Formula, Symmetry, Case, Method, Remark, Substitution energy [eV]
Pd2Zn3, R-3m, "indium substitutional on zinc (next to 6 Pd and 8 Zn), 1 out of 21", MS1, doubtful: it includes the strain energy of another functional's geometry, 0.18
Cu3AsS4, I-42m, "gold substitutional on copper (site 1 of 2), 1 out of 12", BEEF-vdW, doubtful: it includes the strain energy of another functional's geometry, 0.99
BaZnGa, P63/mmc, "strontium substitutional on barium, 1 out of 8", LDA, doubtful: it includes the strain energy of another functional's geometry, -0.10
delta-AuSn, -, "zinc substitutional on gold, 1 out of 16", PET-MAD-S 1.6 (machine-learned potential), -, 0.20
In4Sn3O12, P1, "gallium substitutional on indium (site 3 of 4), 1 out of 8", MACE-MPA-0 (machine-learned potential), -, -0.27
chalcopyrite ZnSnP2, I-42d, "tungsten substitutional on tin, 1 out of 8", HSE06, doubtful: it includes the strain energy of another functional's geometry, 1.96
NiB4, R-3m, "gallium substitutional on boron (7-fold site), 1 out of 52", r²SCAN+SOC, -, 1.39
Bi8Te3, C2/m, "tin substitutional on bismuth (site 4 of 4), 1 out of 24", LDA, doubtful: it includes the strain energy of another functional's geometry, 0.46
MnCo2InN, P2/m, "Sn substituting for In, 1 in 6", MACE-MPA-0 (machine-learned potential), not the ground state, 0.00
Sn5Ge5Si6, P3m1, "Sb substituting for Ge (site 5 of 5), 1 in 15", r2SCAN, -, 0.57
ordered Ta0.75Nb0.25W2, P3m1, "manganese substitutional on tantalum (next to 3 Nb and 5 W), 1 out of 12", PBEsol, -, 0.59
CdGeO3 perovskite, Pnma, "Ga substituting for Ge, 1 in 8", r²SCAN+rVV10, -, 1.03
Cd2HgSe2Te, Cm, "chlorine substitutional on selenium (next to 2 Cd and 2 Hg), 1 out of 12", PBEsol, -, -0.06
MgNbGa2, P4/mmm, "zinc substitutional on magnesium, 1 out of 8", PBEsol, -, -0.13
Ti3Ga2N, P4132, "sulfur substitutional on nitrogen, 1 out of 4", LDA, doubtful: it includes the strain energy of another functional's geometry, 1.15
VMo7, R-3m, "Hf substituting for V, 1 in 4", optPBE-vdW, doubtful: it includes the strain energy of another functional's geometry, 0.07